Task: estimate the PBE, from the optical spectrum result for ScNi (space group Pm-3m) (wavelength: 800, thickness: 10).
Answer: plasma energy of the free electrons 6.30 eV

Q: What does r²SCAN give for InTiNbO₆ (space group P4₂nm)?
A: The electronic permittivity is 5.79, the lowest optical vibration at Γ is -91 cm⁻¹ and the highest vibration at Γ, with the longitudinal shift is 820 cm⁻¹.

Task: estimate the Boltzmann transport at a constant relaxation time (r2SCAN's bands fitted to HSE06's, with spin-orbit coupling) result for KNa2Cu3As2 (space group R-3m) (temperature: 600, bands: hse06, doping: 20).
Answer: Seebeck coefficient with 10²⁰ holes per cm³ at 600 K from the bands alone 178 μV/K, conductivity mass with 10²⁰ holes per cm³ at 600 K 0.69 mₑ, complexity factor with 10²⁰ holes per cm³ at 600 K 1.4, peak power factor with holes at 600 K for 10 fs 15.4 μW/(cm K²), peak power factor with holes at 600 K for 10 fs along the best axis 18.4 μW/(cm K²) and ratio of the best axis's peak power factor with holes at 600 K to the worst axis's at that doping 2.0

Task: estimate the r²SCAN result for BaPd (space group Pm-3m).
Answer: net moment 0.0 μB per atom

Task: estimate the r²SCAN result for ordered Rb₀.₅Li₀.₅Cl (space group Cmcm).
Answer: density 2.53 g/cm³, energy above competing phases -4 meV/atom and cohesive energy 3.39 eV/atom

Task: estimate the r²SCAN result for Ca₅Zn₄Ga (space group P4/mmm).
Answer: share of sunlight that a flat surface absorbs 30 %, plasmonic quality −ε1/ε2 at 800 nm 1.62, reflectance at 800 nm 76 %, transmittance of daylight through a film 10 nm thick 37 %, contrast of the reflectance between polarisations at 800 nm 7 points and ratio of the second-greatest to the greatest of the three principal plasma energies 1

Task: estimate the r²SCAN result for fcc ScH₂.
Answer: resistivity at 300 K 15 μΩ cm

Task: estimate the r²SCAN result for AlSb.
Answer: energy of formation -0.3 eV per atom
Measurements on it find a formation enthalpy of -50.2 kJ/mol (cubic, 298 K).

Q: What does HSE06, on the structure from r2SCAN, of the electrons alone, at long wavelengths give for LiBi(CO3)2 (space group Pmn21)?
A: The birefringence in HSE06 is 0.319 and the refractive index in HSE06 is 1.856.

Q: What does r2SCAN+rVV10 give for CaSnTe₂ (space group P4/nmm)?
A: The lowest optical vibration at Γ is 19 cm⁻¹ and the highest vibration at Γ, with the longitudinal shift is 197 cm⁻¹.

Task: estimate the r2SCAN+rVV10 result for vacancy-ordered double perovskite Rb2HfCl6 (space group Fm-3m).
Answer: mean electron mass 2.02 electron masses

Task: estimate the r²SCAN result for TiAlSi (space group Cmcm).
Answer: density 3.83 g/cm³, energy above competing phases 55 meV/atom, cohesive energy 4.82 eV/atom and states at Fermi level 0.37 per eV per atom

Task: estimate the r2SCAN+rVV10 result for Ba₂HfSe₂S₂ (space group I4/mmm).
Answer: energy of formation -2.2 eV per atom

Q: What does r²SCAN give for DyPt₂Ga₃ (space group P6/mmm) (remark: 4f levels left out)?
A: The theoretical band gap is 0.0 eV.

Task: estimate the r2SCAN, of the electrons alone, at long wavelengths result for UB2O6 (space group C2/c).
Answer: birefringence 0.192 and refractive index 1.792

Task: estimate the r2SCAN+rVV10 result for HfBeSi (space group P63/mmc).
Answer: density 8.57 g/cm³, energy above competing phases -88 meV/atom, cohesive energy 5.83 eV/atom and states at Fermi level 0.12 per eV per atom

Task: estimate the r2SCAN+rVV10 result for BaB₂S₄ (space group P4/nbm).
Answer: net moment 0.0 μB per atom

Task: estimate the r²SCAN result for NaBaPtH₅ (space group Imm2).
Answer: density 5.05 g/cm³, energy above competing phases 22 meV/atom and cohesive energy 3.11 eV/atom

Task: estimate the HSE result for ice VIII (H2O) (space group I41/amd).
Answer: theoretical band gap 7.3 eV
Experimentally, H2O (ice, P63/mmc) has an optical gap of 7.4 eV (ultraviolet absorption edge).

Task: estimate the HSE result for CaTe₂ (space group Pa-3).
Answer: theoretical band gap 2.6 eV

Q: What does r²SCAN give for Ag₂SrSiTe₄ (space group I222)?
A: The density is 5.64 g/cm³, the energy above competing phases is 14 meV/atom and the cohesive energy is 3.23 eV/atom.

Task: estimate the r²SCAN result for PtSiS (space group Pbca).
Answer: energy of formation -0.8 eV per atom

Q: What does r²SCAN give for RbCaSb (space group P4/nmm)?
A: The density is 3.33 g/cm³, the energy above competing phases is -109 meV/atom and the cohesive energy is 2.79 eV/atom.

Q: What does r²SCAN give for orthorhombic IrSi (wavelength: 633, thickness: 10)?
A: The chroma C* is 6, the share of sunlight that a flat surface absorbs is 58 %, the transmittance of daylight through a film 10 nm thick is 39 %, the width of the hyperbolic range of photon energy is 0.58 eV and the contrast of the reflectance between polarisations at 633 nm is 15 points.